First-principles data

crystal, space group, method, remark, mixing energy relative to RbTlAu2I4 and RbTlCu2I4 in the I222 structure [meV atom⁻¹]
AuCuTlRbI4, No. 5, DFT-HSE06, doubtful: the cell and its end members may not have kept one structure, -3.260